DFT results

Task: estimate the DFT (r2SCAN) result for Mg2Zn (space group I4/mcm).
Answer: volumetric mass density 3.25 g/cm^3, E_hull (compound itself excluded from the hull) 5 meV atom⁻¹, atomisation energy per atom 1.71 eV/atom and DOS at E_F 0.37 per eV per atom

Task: estimate the r2SCAN+rVV10 result for rhombohedral KBaPdTaO6 (space group R3m, no. 160).
Answer: volumetric mass density 6.99 g/cm^3, E_hull (compound itself excluded from the hull) -3 meV atom⁻¹ and atomisation energy per atom 5.66 eV/atom

Task: estimate the DFT (r2SCAN) result for tetragonal Ba2Ta4Nb3O8S2 (space group I4/mmm, no. 139).
Answer: volumetric mass density 8.37 g/cm^3, E_hull (compound itself excluded from the hull) 24 meV atom⁻¹, atomisation energy per atom 6.80 eV/atom and DOS at E_F 0.15 per eV per atom

Task: estimate the r2SCAN+rVV10 result for triclinic CsSeS3 (space group P1, no. 1).
Answer: volumetric mass density 3.22 g/cm^3 and atomisation energy per atom 3.04 eV/atom

Task: estimate the DFT (r2SCAN) result for cubic ThFeSn (space group F-43m, no. 216).
Answer: volumetric mass density 9.25 g/cm^3, E_hull (compound itself excluded from the hull) 242 meV atom⁻¹ and atomisation energy per atom 4.79 eV/atom

Task: estimate the DFT (r2SCAN) result for orthorhombic TaWCN (space group Pmm2, no. 25).
Answer: volumetric mass density 15.30 g/cm^3, E_hull (compound itself excluded from the hull) 38 meV atom⁻¹, atomisation energy per atom 7.81 eV/atom and DOS at E_F 0.08 per eV per atom

Task: estimate the DFT (r2SCAN) result for farringtonite Mg3(PO4)2 (space group P21/c, no. 14).
Answer: volumetric mass density 2.76 g/cm^3, E_hull (compound itself excluded from the hull) -52 meV atom⁻¹ and atomisation energy per atom 5.52 eV/atom
Experiment gives it a density of 2.74 g/cm³ (monoclinic).

Task: estimate the r2SCANh result for Pb16PdZr4Ti11O48 (space group I4mm).
Answer: volumetric mass density 8.02 g/cm^3

Task: estimate the DFT (r2SCAN) result for orthorhombic In8Ga3N11 (space group Cmc21, no. 36).
Answer: volumetric mass density 6.77 g/cm^3, E_hull (compound itself excluded from the hull) 16 meV atom⁻¹ and atomisation energy per atom 3.89 eV/atom

Task: estimate the DFT (r2SCAN) result for Ni3Pt5 (space group Im-3m).
Answer: volumetric mass density 17.27 g/cm^3, E_hull (compound itself excluded from the hull) 82 meV atom⁻¹, atomisation energy per atom 5.34 eV/atom and DOS at E_F 1.18 per eV per atom

Q: What does DFT (r2SCAN) give for orthorhombic BeAl2SnN4 (space group Pmn21, no. 31)?
A: The volumetric mass density is 4.61 g/cm^3, the E_hull (compound itself excluded from the hull) is 38 meV atom⁻¹ and the atomisation energy per atom is 5.21 eV/atom.

Q: What does DFT (r2SCAN) give for orthorhombic Zr10Rh9Bi10 (space group C222, no. 21)?
A: The volumetric mass density is 10.05 g/cm^3, the E_hull (compound itself excluded from the hull) is 40 meV atom⁻¹, the atomisation energy per atom is 5.21 eV/atom and the DOS at E_F is 0.12 per eV per atom.

Q: What does DFT (r2SCAN) give for orthorhombic RaIrGa4 (space group Pmma, no. 51)?
A: The volumetric mass density is 8.68 g/cm^3, the E_hull (compound itself excluded from the hull) is 35 meV atom⁻¹, the atomisation energy per atom is 3.78 eV/atom and the DOS at E_F is 0.35 per eV per atom.

Task: estimate the r2SCAN+U result for orthorhombic Ba2MnO3 (space group Pnma, no. 62).
Answer: volumetric mass density 5.93 g/cm^3

Task: estimate the DFT (r2SCAN) result for Dy11Y5O24 (space group P1).
Answer: volumetric mass density 7.29 g/cm^3 and E_hull (compound itself excluded from the hull) 2 meV atom⁻¹

Q: What does DFT (r2SCAN) give for tetragonal AgHg2GaS4 (space group I-42m, no. 121)?
A: The volumetric mass density is 6.19 g/cm^3, the E_hull (compound itself excluded from the hull) is 18 meV atom⁻¹ and the atomisation energy per atom is 2.73 eV/atom.

Q: What does DFT (r2SCAN) give for tetragonal Li2Cd29Sn2Te32 (space group P-4m2, no. 115)?
A: The volumetric mass density is 5.49 g/cm^3, the E_hull (compound itself excluded from the hull) is 33 meV atom⁻¹ and the atomisation energy per atom is 2.29 eV/atom.

Q: What does DFT (r2SCAN) give for tetragonal Ge2NF (space group I-42d, no. 122)?
A: The volumetric mass density is 5.62 g/cm^3, the E_hull (compound itself excluded from the hull) is 734 meV atom⁻¹, the atomisation energy per atom is 3.51 eV/atom and the DOS at E_F is 0.16 per eV per atom.

Task: estimate the r2SCAN+rVV10 result for monoclinic Cu2Al2Si5Se10 (space group C2, no. 5).
Answer: volumetric mass density 3.98 g/cm^3, E_hull (compound itself excluded from the hull) 25 meV atom⁻¹ and atomisation energy per atom 4.04 eV/atom

Task: estimate the r2SCAN+rVV10 result for cubic PtZn3 (space group Pm-3m, no. 221).
Answer: volumetric mass density 11.77 g/cm^3, E_hull (compound itself excluded from the hull) 47 meV atom⁻¹, atomisation energy per atom 3.19 eV/atom and DOS at E_F 0.26 per eV per atom

Task: estimate the DFT (r2SCAN) result for tetragonal LuIr4B4 (space group I41/acd, no. 142).
Answer: volumetric mass density 15.50 g/cm^3, E_hull (compound itself excluded from the hull) 65 meV atom⁻¹, atomisation energy per atom 6.91 eV/atom and DOS at E_F 0.36 per eV per atom

Q: What does DFT (r2SCAN) give for Mn2Ni3In (space group P-3m1)?
A: The volumetric mass density is 8.35 g/cm^3, the E_hull (compound itself excluded from the hull) is 44 meV atom⁻¹, the atomisation energy per atom is 4.03 eV/atom and the DOS at E_F is 0.79 per eV per atom.

Task: estimate the DFT (r2SCAN) result for monoclinic SrCdB2O5 (space group P21/c, no. 14).
Answer: volumetric mass density 4.47 g/cm^3, E_hull (compound itself excluded from the hull) 13 meV atom⁻¹ and atomisation energy per atom 5.80 eV/atom

Q: What does r2SCAN+rVV10 give for LiMo3Re3Te8 (space group P1)?
A: The volumetric mass density is 8.53 g/cm^3, the E_hull (compound itself excluded from the hull) is 29 meV atom⁻¹ and the atomisation energy per atom is 4.55 eV/atom.